First-principles data

Zr$_{4}$CN (space group I4$_{1}$md, tetragonal)
functional: G0W0@r²SCAN
G0W0 electron lifetime at 2 eV: 5.5 fs
G0W0 electron inelastic mean free path at 2 eV: 1.6 nm
G0W0 electron inelastic mean free path at 5 eV: 0.4 nm
quasihole lifetime at 2 eV from one-shot GW: 3.6 fs
inelastic mean free path (IMFP) of 2 eV holes from G₀W₀: 0.9 nm

Mg$_{2}$PtSi (space group P6$_{3}$/mmc, hexagonal)
functional: G0W0@r²SCAN
G0W0 electron lifetime at 2 eV: 9.5 fs
G0W0 electron inelastic mean free path at 2 eV: 4.8 nm
G0W0 electron inelastic mean free path at 5 eV: 1.9 nm
quasihole lifetime at 2 eV from one-shot GW: 10.6 fs
inelastic mean free path (IMFP) of 2 eV holes from G₀W₀: 6.6 nm

TiCo$_{4}$Al$_{3}$ (space group I4/mmm, tetragonal)
functional: G0W0@r²SCAN
G0W0 electron lifetime at 2 eV: 8.3 fs
G0W0 electron inelastic mean free path at 2 eV: 1.82 nm
G0W0 electron inelastic mean free path at 5 eV: 1.1 nm
quasihole lifetime at 2 eV from one-shot GW: 6.4 fs
inelastic mean free path (IMFP) of 2 eV holes from G₀W₀: 0.6 nm

CaNiSn (space group P2$_{1}$/c, monoclinic), start: r²SCAN
functional: G0W0@r²SCAN
G0W0 electron lifetime at 2 eV: 7.0 fs
G0W0 electron inelastic mean free path at 2 eV: 2.4 nm
quasihole lifetime at 2 eV from one-shot GW: 3.5 fs
inelastic mean free path (IMFP) of 2 eV holes from G₀W₀: 0.3 nm
G0W0 electron inelastic mean free path at 5 eV: 0.47 nm

MgAuZn (space group Cmcm)
functional: G0W0@r²SCAN
G0W0 electron lifetime at 2 eV: 13.2 fs
G0W0 electron inelastic mean free path at 2 eV: 13.9 nm
G0W0 electron inelastic mean free path at 5 eV: 3.16 nm
quasihole lifetime at 2 eV from one-shot GW: 6.9 fs
inelastic mean free path (IMFP) of 2 eV holes from G₀W₀: 7.6 nm

LiMgZr (space group P4/nmm, tetragonal)
functional: G0W0@r²SCAN
G0W0 electron lifetime at 2 eV: 4.8 fs
G0W0 electron inelastic mean free path at 2 eV: 1.8 nm
G0W0 electron inelastic mean free path at 5 eV: 0.6 nm
quasihole lifetime at 2 eV from one-shot GW: 3.0 fs
inelastic mean free path (IMFP) of 2 eV holes from G₀W₀: 1.2 nm

Ag$_{3}$Al (space group Fm$\bar{3}$m, cubic)
functional: G0W0@r²SCAN
G0W0 electron lifetime at 2 eV: 21.9 fs
G0W0 electron inelastic mean free path at 2 eV: 22.3 nm
G0W0 electron inelastic mean free path at 5 eV: 4.23 nm
quasihole lifetime at 2 eV from one-shot GW: 12.7 fs
inelastic mean free path (IMFP) of 2 eV holes from G₀W₀: 14.5 nm

Y$_{4}$SiS$_{3}$ (space group I4/mmm, tetragonal)
functional: G0W0@r²SCAN
G0W0 electron lifetime at 2 eV: 6.1 fs
G0W0 electron inelastic mean free path at 2 eV: 3.6 nm
G0W0 electron inelastic mean free path at 5 eV: 0.9 nm
quasihole lifetime at 2 eV from one-shot GW: 8.6 fs
inelastic mean free path (IMFP) of 2 eV holes from G₀W₀: 2.5 nm

Ba$_{3}$Ga$_{3}$Si (space group Imm2, orthorhombic), start: r²SCAN
functional: G0W0@r²SCAN
G0W0 electron lifetime at 2 eV: 3.6 fs
G0W0 electron inelastic mean free path at 2 eV: 1.5 nm
quasihole lifetime at 2 eV from one-shot GW: 2.3 fs
inelastic mean free path (IMFP) of 2 eV holes from G₀W₀: 0.7 nm
G0W0 electron inelastic mean free path at 5 eV: 0.7 nm

Pd$_{3}$Bi$_{2}$S$_{2}$ (space group I2$_{1}$3, cubic)
functional: G0W0@r²SCAN
G0W0 electron lifetime at 2 eV: 6.5 fs
G0W0 electron inelastic mean free path at 2 eV: 1.9 nm
G0W0 electron inelastic mean free path at 5 eV: 1.8 nm
quasihole lifetime at 2 eV from one-shot GW: 10.4 fs
inelastic mean free path (IMFP) of 2 eV holes from G₀W₀: 1.26 nm

orthorhombic molybdenum monoboride
functional: G0W0@r²SCAN
G0W0 electron lifetime at 2 eV: 7.1 fs
G0W0 electron inelastic mean free path at 2 eV: 2.9 nm
G0W0 electron inelastic mean free path at 5 eV: 1.0 nm
quasihole lifetime at 2 eV from one-shot GW: 9.7 fs
inelastic mean free path (IMFP) of 2 eV holes from G₀W₀: 5.1 nm

Rh$_{2}$SnAs (space group P$\bar{6}$m2, hexagonal)
functional: G0W0@r²SCAN
G0W0 electron lifetime at 2 eV: 8.0 fs
G0W0 electron inelastic mean free path at 2 eV: 5.0 nm
G0W0 electron inelastic mean free path at 5 eV: 1.4 nm
quasihole lifetime at 2 eV from one-shot GW: 5.4 fs
inelastic mean free path (IMFP) of 2 eV holes from G₀W₀: 1.2 nm

Pt$_{2}$Te$_{3}$ (space group R$\bar{3}$m, rhombohedral), start: r²SCAN
functional: G0W0@r²SCAN
G0W0 electron lifetime at 2 eV: 5.3 fs
G0W0 electron inelastic mean free path at 2 eV: 1.6 nm
quasihole lifetime at 2 eV from one-shot GW: 8.1 fs
inelastic mean free path (IMFP) of 2 eV holes from G₀W₀: 2.7 nm
G0W0 electron inelastic mean free path at 5 eV: 1.3 nm

ZrTa2N (space group P4/nmm)
functional: G0W0@r²SCAN
G0W0 electron lifetime at 2 eV: 6.63 fs
G0W0 electron inelastic mean free path at 2 eV: 3.6 nm
G0W0 electron inelastic mean free path at 5 eV: 0.7 nm
quasihole lifetime at 2 eV from one-shot GW: 3.7 fs
inelastic mean free path (IMFP) of 2 eV holes from G₀W₀: 1.1 nm

SrPt$_{2}$As$_{2}$ (space group P2$_{1}$/c, monoclinic)
functional: G0W0@r²SCAN
G0W0 electron lifetime at 2 eV: 8.1 fs
G0W0 electron inelastic mean free path at 2 eV: 3.3 nm
G0W0 electron inelastic mean free path at 5 eV: 1.14 nm
quasihole lifetime at 2 eV from one-shot GW: 6.6 fs
inelastic mean free path (IMFP) of 2 eV holes from G₀W₀: 1.9 nm

shandite (Ni$_{3}$Pb$_{2}$S$_{2}$)
functional: G0W0@r²SCAN
G0W0 electron lifetime at 2 eV: 8.1 fs
G0W0 electron inelastic mean free path at 2 eV: 4.0 nm
G0W0 electron inelastic mean free path at 5 eV: 1.9 nm
quasihole lifetime at 2 eV from one-shot GW: 2.1 fs
inelastic mean free path (IMFP) of 2 eV holes from G₀W₀: 0.224 nm

Sc$_{2}$Cu$_{3}$ (space group I4/mmm, tetragonal)
functional: G0W0@r²SCAN
G0W0 electron lifetime at 2 eV: 4.6 fs
G0W0 electron inelastic mean free path at 2 eV: 1.1 nm
G0W0 electron inelastic mean free path at 5 eV: 0.3 nm
quasihole lifetime at 2 eV from one-shot GW: 6.9 fs
inelastic mean free path (IMFP) of 2 eV holes from G₀W₀: 2.1 nm

TaRh$_{4}$Ga$_{3}$ (space group I4/mmm, tetragonal), start: r²SCAN
functional: G0W0@r²SCAN
G0W0 electron lifetime at 2 eV: 6.3 fs
G0W0 electron inelastic mean free path at 2 eV: 2.2 nm
quasihole lifetime at 2 eV from one-shot GW: 6.5 fs
inelastic mean free path (IMFP) of 2 eV holes from G₀W₀: 1.7 nm
G0W0 electron inelastic mean free path at 5 eV: 1.5 nm

permingeatite (Cu$_{3}$SbSe$_{4}$)
functional: G0W0@r²SCAN
G0W0 electron lifetime at 2 eV: 6.8 fs
G0W0 electron inelastic mean free path at 2 eV: 1.83 nm
G0W0 electron inelastic mean free path at 5 eV: 1.2 nm
quasihole lifetime at 2 eV from one-shot GW: 2.6 fs
inelastic mean free path (IMFP) of 2 eV holes from G₀W₀: 0.2 nm

Rh$_{4}$In$_{3}$Ga (space group P4/mmm, tetragonal)
functional: G0W0@r²SCAN
G0W0 electron lifetime at 2 eV: 7.9 fs
G0W0 electron inelastic mean free path at 2 eV: 7.3 nm
G0W0 electron inelastic mean free path at 5 eV: 2.85 nm
quasihole lifetime at 2 eV from one-shot GW: 6.1 fs
inelastic mean free path (IMFP) of 2 eV holes from G₀W₀: 1.5 nm

Hf3TaC4 (space group R-3m)
functional: G0W0@r²SCAN
G0W0 electron lifetime at 2 eV: 11.6 fs
G0W0 electron inelastic mean free path at 2 eV: 8.0 nm
G0W0 electron inelastic mean free path at 5 eV: 2.1 nm
quasihole lifetime at 2 eV from one-shot GW: 17.1 fs
inelastic mean free path (IMFP) of 2 eV holes from G₀W₀: 9.8 nm

HfZr3C2 (space group R-3m), start: r²SCAN
functional: G0W0@r²SCAN
G0W0 electron lifetime at 2 eV: 5.1 fs
G0W0 electron inelastic mean free path at 2 eV: 1.9 nm
quasihole lifetime at 2 eV from one-shot GW: 3.5 fs
inelastic mean free path (IMFP) of 2 eV holes from G₀W₀: 0.9 nm
G0W0 electron inelastic mean free path at 5 eV: 0.45 nm

LuCu$_{4}$In (space group P6$_{3}$mc, hexagonal), start: r²SCAN
functional: G0W0@r²SCAN
G0W0 electron lifetime at 2 eV: 12.4 fs
G0W0 electron inelastic mean free path at 2 eV: 3.2 nm
quasihole lifetime at 2 eV from one-shot GW: 20.2 fs
inelastic mean free path (IMFP) of 2 eV holes from G₀W₀: 4.7 nm
G0W0 electron inelastic mean free path at 5 eV: 1.47 nm

SrBi2 (space group P21/m)
functional: G0W0@r²SCAN
G0W0 electron lifetime at 2 eV: 7.4 fs
G0W0 electron inelastic mean free path at 2 eV: 4.8 nm
G0W0 electron inelastic mean free path at 5 eV: 1.2 nm
quasihole lifetime at 2 eV from one-shot GW: 7.4 fs
inelastic mean free path (IMFP) of 2 eV holes from G₀W₀: 3.4 nm

Zr$_{2}$PTe (space group R3m, rhombohedral)
functional: G0W0@r²SCAN
G0W0 electron lifetime at 2 eV: 4.6 fs
G0W0 electron inelastic mean free path at 2 eV: 1.4 nm
G0W0 electron inelastic mean free path at 5 eV: 0.6 nm
quasihole lifetime at 2 eV from one-shot GW: 7.3 fs
inelastic mean free path (IMFP) of 2 eV holes from G₀W₀: 2.8 nm

MgPd3Sn (space group C2/c)
functional: G0W0@r²SCAN
G0W0 electron lifetime at 2 eV: 9.7 fs
G0W0 electron inelastic mean free path at 2 eV: 9.6 nm
G0W0 electron inelastic mean free path at 5 eV: 2.05 nm
quasihole lifetime at 2 eV from one-shot GW: 8.4 fs
inelastic mean free path (IMFP) of 2 eV holes from G₀W₀: 1.5 nm

chalcopyrite copper indium diselenide (space group I$\bar{4}$2d, tetragonal)
functional: G0W0@r²SCAN
G0W0 electron lifetime at 2 eV: 14.5 fs
G0W0 electron inelastic mean free path at 2 eV: 5.1 nm
G0W0 electron inelastic mean free path at 5 eV: 2.1 nm
quasihole lifetime at 2 eV from one-shot GW: 7.0 fs
inelastic mean free path (IMFP) of 2 eV holes from G₀W₀: 0.44 nm